{"compound": "Ru₃Pd₄", "space_group": "#12", "method": "PBEsol", "polycrystalline shear wave velocity [km/s]": 3.170, "Debye characteristic temperature from elastic data [K]": 436.9}
{"compound": "CoRh4PtNi2", "space_group": "Cm", "method": "PET-OMat-S (machine-learned potential)", "polycrystalline shear wave velocity [km/s]": 2.972, "Debye characteristic temperature from elastic data [K]": 416.2}
{"compound": "YRhZn3Cd", "space_group": "R3m", "method": "SOGGA", "polycrystalline shear wave velocity [km/s]": 2.661, "Debye characteristic temperature from elastic data [K]": 348.7}
{"compound": "MgBe₃Po₄", "space_group": "#215", "method": "r²SCAN", "polycrystalline shear wave velocity [km/s]": 1.891, "Debye characteristic temperature from elastic data [K]": 206.2}
{"compound": "Cd4Pt4SiGe3", "space_group": "Pm", "method": "PET-OMAD-S (machine-learned potential)", "remark": "doubtful: it relaxed to a cell whose proportions differ from the given one's by over 8%", "polycrystalline shear wave velocity [km/s]": 1.531, "Debye characteristic temperature from elastic data [K]": 199.7}
{"compound": "Pt₂CoPdNi₄Si₄", "space_group": "#107", "method": "PET-OMat-S (machine-learned potential)", "polycrystalline shear wave velocity [km/s]": 2.610, "Debye characteristic temperature from elastic data [K]": 376.3}
{"compound": "Tl3Sb2AsTe6", "space_group": "C2/m", "method": "r²SCAN", "polycrystalline shear wave velocity [km/s]": 1.688, "Debye characteristic temperature from elastic data [K]": 173.7}
{"compound": "Zn4SSePoTe", "space_group": "I-4", "method": "PET-MAD-S 1.6 (machine-learned potential)", "polycrystalline shear wave velocity [km/s]": 2.088, "Debye characteristic temperature from elastic data [K]": 236.2}